First-principles data

Li6SbAs (P-6m2) (1 + 1 superlattice) was studied in DFT (r2SCAN), where its E_form equals -0.76 eV/atom.
Within PET-MAD-S 1.6 (machine-learned potential), Ga3PtSc2 (P3m1) is found to have an E_form of -0.90 eV/atom.
O5Pb2W (C2/c) was studied in SOGGA (remark: doubtful: it includes the strain energy of another functional's geometry), where its E_form equals -1.70 eV/atom.
Within rev-vdW-DF2, Pb5Si2Sn (I-4) is found to have an E_form of 0.36 eV/atom.
Within RPA@r²SCAN, Mo2S3Se (P3m1) (remark: doubtful: it includes the strain energy of another functional's geometry) is found to have an E_form of -0.96 eV/atom.
Within SG4, C2TaTi (Pmmn) is found to have an E_form of -0.84 eV/atom.
BaSrGa (F-43m) was studied in rSCAN, where its E_form equals -0.23 eV/atom.
Within DFT (LDA), CPbV2 (P6_3/mmc) (remark: doubtful: it includes the strain energy of another functional's geometry) is found to have an E_form of -0.26 eV/atom.